First-principles data

According to DFT-r2SCAN, MgHfIn2 [P4/mmm, No. 123] has a CIE L* of 81, a color coordinate a* of 1, a CIELAB b* (+ yellow, − blue) of -5 and a colour coordinate C* (CIELAB) of 5.